First-principles data

PET-OMat-S (machine-learned potential) predicts that HgZn₄S₃Te₂ in #8 has a volume of 24.9 Å³ per atom.